Calculated properties

formula  symmetry  case  method  lowest optical phonon at the zone centre (negative if imaginary) [cm⁻¹]
Sb1 Sc2 Se1  R-3m  -  DFT (PBEsol)  143.5
alpha-Mg2V2O7  -  under uniaxial strain of -2% in the [010] direction  DFT (r2SCAN)  116.0
Co1 Cu8  I4/mmm  -  PET-OMat-S (machine-learned potential)  145.9
Co3Ni  P4/mmm  -  PET-OMat-S (machine-learned potential)  151.5
As1 Ba1 O8 P1 Sr2  R3m  -  MACE-MPA-0 (machine-learned potential)  -106.1
Cd1 Pb1 Se2  P3m1  -  MACE-MPA-0 (machine-learned potential)  13.37
Co6 Fe4 Pd5 Pt1  P-1  -  SevenNet-l3i5 (machine-learned potential)  -36.40
SrCaN4  C2  -  DFT (PBEsol)  142.8